Computed values

HSEsol run on CaLaNi4Ge2 in P-6m2, no. 187, (11-20) slab, 6.1-Å-thick slab finished: computed band-gap energy = 0.0 eV
GGA-PBEsol run on SrNi2P2 in I4/mmm, no. 139, (100) slab, 15.6-Å-thick slab finished: computed band-gap energy = 0.0 eV; vs observed: bulk SrNi2P2 (phase not stated): band gap = 0 eV (a metal, no gap)
HSE run on Ga2Al3P5 in C2, (100) surface, 17.3 Å film finished: computed band-gap energy = 1.2 eV
HSE run on Fe4PtNi, (110) film, about 8 Å thick (on the ordered crystal's own axes), with Ru for the outermost Fe finished: computed band-gap energy = 0.0 eV